Simulation summary

Compound  Space group  Case  Functional  Remark  Spin-up minus spin-down p occupation in the atom's PAW sphere [electrons]
C-type Y2O3  -  nitrogen–silicon defect pair (NO–SiY), charge +3, spin 1/2, on the Y site with 6 O at a mean 2.28 Å, about C1 symmetry, nucleus: O with 1 N at 1.38 Å and 3 Y at 2.30 to 2.55 Å, 1.38 Å from the atom with the most spin  HSE06 hybrid DFT  -  0.152
monoclinic HfO2  -  scandium–tantalum defect pair (ScHf–TaHf), charge +1, spin 1/2, about C1 symmetry, nucleus: O with 2 Hf at 2.14 to 2.24 Å and 1 Sc at 2.19 Å, with the most spin  HSE06 hybrid DFT  -  0.658
corundum (Al2O3)  -  germanium–silicon defect pair (GeAl–SiAl), charge +1, spin 1/2, about C1 symmetry, nucleus: O with 3 Al at 1.84 to 1.94 Å and 1 Ge at 2.14 Å, 2.14 Å from the atom with the most spin  HSE06 hybrid DFT  this charge is never the stable one  0.059
Al1 N1  -  hafnium–silicon defect pair (HfAl–SiAl), charge -1, spin 1/2, about Cs symmetry, nucleus: N with 1 Si at 1.85 Å, 3 Al at 1.86 to 1.93 Å and 1 Hf at 2.93 Å, 2.93 Å from the atom with the most spin  HSE06 hybrid DFT  -  0.017
monoclinic ZrO2  P21/c  Sc on Zr's site next to Ti on Zr's site, charge 0, spin 1/2, about C1 symmetry, nucleus: O with 2 Zr at 2.18 to 2.26 Å and 1 Sc at 2.19 Å, with the most spin  HSE06 hybrid DFT  a lower, rearranged state exists  0.656
hexagonal BN  -  oxygen–hydrogen defect pair (O_N–H_i), at the measured lattice, charge +1, spin 1/2, about Cs symmetry, nucleus: O with 3 B at 1.47 to 1.55 Å, part of the defect, 2.21 Å from the atom with the most spin  HSE06 hybrid DFT  -  0.030
zircon (ZrSiO4)  -  lanthanum–vacancy defect pair (LaZr–VO), charge +2, spin 1/2, about C1 symmetry, nucleus: O with 1 Si at 1.64 Å and 2 Zr at 2.13 to 2.28 Å, 2.7 Å from the atom with the most spin  HSE06 hybrid DFT  the defect's images may have set the spin's place  0.011
N2 O1 Si2  Cmc21, #36  aluminum–aluminum defect pair (AlSi–AlSi), charge 0, spin 1, about C1 symmetry, nucleus: N with 1 Si at 1.73 Å and 2 Al at 1.86 to 1.87 Å, with the most spin  HSE06 hybrid DFT  -  0.525